HSE12s gives In<sub>7</sub>Sn<sub>2</sub> [P-31m] a cell volume per atom of 27 A^3/atom. PBEsol gives Bi<sub>4</sub>Se<sub>3</sub>O<sub>4</sub> [Amm2] (-3.6% biaxial strain in the (010) plane, other dimensions held) (remark: without LO-TO splitting) a top zone-centre optical mode of 432 cm⁻¹. LDA gives TaSiGe [P4/nmm] a cell volume per atom of 16 A^3/atom. r2SCAN+D3(BJ)-ATM gives Au<sub>2</sub>Pt [Immm] a calculated band gap of 0.0 eV. r²SCAN gives Cu<sub>2</sub>CdGeSe<sub>2</sub>S<sub>2</sub> [P1] a heat of formation of -0.5 eV per atom. GW (G0W0@HSE06) gives Al2SnSe [I-42d] (+3% biaxial strain in the (110) plane) a calculated minimum vertical band gap of 1.550 eV. r²SCAN predicts that CaRuGa<sub>2</sub> [P4/mmm] has a heat of formation of -0.4 eV per atom. rVV10 predicts that SiGe<sub>3</sub>S<sub>4</sub>Se<sub>4</sub> [P1] has a compression modulus of 18 GPa. WC gives Mg<sub>4</sub>RhCd [P4/mmm] a density of electronic states g(E) within roughly 0.2 eV on either side of the Fermi level of 0.334 states/eV per atom. N12-SX predicts that MgCa2F6 [P-31m] (-3% uniaxial strain along [0001]) has a calculated band gap of 9.2 eV. PBEsol predicts that ordered Sn<sub>0.4</sub>Ge<sub>0.2</sub>Si<sub>0.4</sub> [R-3m] (+1.6% biaxial strain in the (0001) plane, other dimensions held) has a lowest zone-centre optic mode frequency (negative when imaginary) of 30.78 cm⁻¹. In experiments on YAlO3 (perovskite, Pnma), the formation enthalpy is -1813.4 kJ/mol (298 K). r2SCAN+D3(BJ)-ATM predicts that YAlO<sub>3</sub> [P6<sub>3</sub>cm] (remark: doubtful: it includes the strain energy of another functional's geometry) has a heat of formation of -3.6 eV per atom. PBEsol gives ordered In<sub>0.8</sub>Al<sub>0.2</sub>Sb [Imm2] a lowest zone-centre optic mode frequency (negative when imaginary) of 35.05 cm⁻¹, a mean κ<sub>lat</sub> (T = 300 K) of 8.498 W/m·K and an average lattice thermal conductivity of the isotopically pure crystal at 300 K of 8.533 W/m·K. PBEsol gives NaGeO<sub>6</sub>I [P312] (-2% biaxial strain in the (0001) plane) (remark: without LO-TO splitting) a top zone-centre optical mode of 706 cm⁻¹. HSE06+D3 gives TeP<sub>2</sub>O<sub>6</sub>F<sub>2</sub> [P-3] (remark: without LO-TO splitting) a top zone-centre optical mode of 1090 cm⁻¹. DD-r2SCANH predicts that BaZrAs<sub>2</sub>O<sub>8</sub> [C2/m] has a calculated band gap of 7.5 eV. PET-MAD-S 1.6 (machine-learned potential) gives NaAgTe [F-43m] a Hill shear modulus of 11.71 GPa, a polycrystalline Young's modulus (Hill) of 31.44 GPa, a C<sub>11</sub> of 45.46 GPa, a C<sub>12</sub> of 27.35 GPa, a C<sub>44</sub> of 13.90 GPa and a ν<sub>VRH</sub> of 0.343. PET-OMat-S (machine-learned potential) predicts that RhCu<sub>3</sub> [Cmmm] has a cell volume per atom of 13 A^3/atom. LDA gives ScCoPtAg [Pmmm] (remark: doubtful: it includes the strain energy of another functional's geometry) a ΔH<sub>mix</sub> relative to ScPt<sub>2</sub>Ag (P4/mmm) and ScCo<sub>2</sub>Ag (P4/mmm) of 3.407 meV atom⁻¹. When CdS (P63mc) is measured, the band gap is 2.4 eV (295 K). SCAN+rVV10 predicts that NaCl-type CdS has a calculated minimum vertical band gap of 2.329 eV. HSE06 predicts that PoAl<sub>2</sub>S<sub>4</sub> [I4/m] has a calculated band gap of 2.6 eV. r²SCAN gives HgI<sub>2</sub>Cl [P1] (remark: doubtful: it includes the strain energy of another functional's geometry) a heat of formation of -0.5 eV per atom. PBEsol predicts that Li<sub>4</sub>SrSb<sub>2</sub> [R-3m] has a heat of formation of -0.8 eV per atom. BEEF-vdW predicts that La<sub>2</sub>ZrScGe<sub>2</sub> [Immm] has a density of electronic states g(E) within roughly 0.2 eV on either side of the Fermi level of 1.434 states/eV per atom.